First-principles data

GGA-PBE predicts that the Mn-Cu-Zn compound MnCuZn [I4mm] has a largest atomic moment of 3.20 μB, a magnetisation of 0.00 T, a size of the spin polarisation at Fermi level of 0.0 % and a lead of parallel spins over the best other order of -70 meV per magnetic atom.
vdW-DF3-opt2 predicts that LaSbSe [Pnma] has a net magnetic moment of 0.0 μB/atom.
GGA-PBE gives Li2La2Co15 [R-3m] a largest atomic moment of 1.65 μB, a magnetisation of 0.99 T, a size of the spin polarisation at Fermi level of 77 % and a lead of parallel spins over the best other order of 184 meV per magnetic atom.
HSE predicts that lanthanum lutetium selenide (LaLuSe3) [Cmcm] has a net magnetic moment of 0.0 μB/atom.
G₀W₀@r2SCAN, before the exciton gives Na2ZrBr6 [P21/c] a calculated band gap by G0W0, before the exciton of 5.14 eV.
r²SCAN predicts that Cs3AgCl4 [I-43m] has a formation energy of -1.8 eV/atom.
r²SCAN predicts that CsRuSe2 [C2/c] has a net magnetic moment of 0.0 μB/atom.
GGA-PBE predicts that Y4Ir7Si6 [Im-3m] has a net magnetic moment of 0.0 μB/atom.
HSE06 with spin-orbit coupling gives GeTe2 [I-42d] a valley splitting of the valence edge in HSE06 of 0.000 meV and an excess of the least direct gap over the band gap with spin-orbit coupling in HSE06 of 0.72 eV.
r2SCAN+rVV10 predicts that rubidium calcium indium iodide (RbCa2InI6) [P21/m] has a formation energy of -1.6 eV/atom.
HSE predicts that magnesium beryllium hydride (MgBe2H6) [C2/m] has a volume of 8 Å³/atom.
r²SCAN gives the Ba-Rh-Pb-Bi compound BaRh2PbBi [I4mm] a formation energy of -0.4 eV/atom.
r²SCAN predicts that the Sm-Ir-In compound SmIrIn [P-62m] has a density of 11.55 g/cm³, an energy above competing phases of -34 meV/atom and a states at Fermi level of 0.69 per eV per atom.
GGA-PBE gives Cs2Au3S2F [R-3m] a density of 5.93 g/cm³, an energy above competing phases of 130 meV/atom and a cohesive energy of 3.15 eV/atom.
r2SCANh gives Mg3P2 [Pn-3m] a calculated least direct gap of 2.00 eV, a density of 2.09 g/cm³ and an energy above competing phases of 200 meV/atom. As measured, Mg3P2 (Ia-3) has a band gap of 1.6 eV (approximate value). As measured, Mg3P2 (Mn2O3 type, Ia-3) has a density of 2.058 g/cm³ (X-ray).
r2SCAN+rVV10 predicts that Co2(PO4)F [I41/amd] has a calculated band gap of 1.3 eV.